Calculated properties

With DFT-PBE, we obtain for trigonal InCsI2 (P-3m1) an atomic volume of 51.8 Å³/atom.
Calculations on the (11-20) surface of GaAlP2 (R3m) (11.7 Å film) with DFT-PBE yield a specific surface energy of 0.83 J/m2.
Calculations on the (10-10) surface of hexagonal MgKSb (P6_3mc) (4.2 Å film) with DFT-PBEsol yield a specific surface energy of 0.41 J/m2.
Calculations on the neutral scandium vacancy (V_Sc) (site 2 of 2) in triclinic Al2InYSc2N6 (P1) (36-atom cell, from the pure elements) with r2SCAN+D3(BJ) (remark: doubtful: it includes the strain energy of another functional's geometry) yield an energy of formation of 9.75 eV.
Calculations on a neutral lutetium-on-indium antisite defect (Lu_In) in Heusler InAu2Lu (32-atom cell) with DFT-PBE yield a D(E) averaged from about 0.4 eV below to about 0.4 eV above EF of 0.393 states/eV per atom.
Calculations on a vanadium-on-titanium substitution in tetragonal HfTi2CN2 (I4/mmm) (1 in 10) with PW91 (remark: doubtful: it includes the strain energy of another functional's geometry) yield a substitution energy E_sub of 1.50 eV.
With DFT-PBEsol, we obtain for tetragonal AgCuI2 (P-4m2) an atomic volume of 29.7 Å³/atom.
With SevenNet-l3i5 (machine-learned potential), we obtain for Al3GaSb4 (P-43m) a formation enthalpy of -0.16 eV/atom.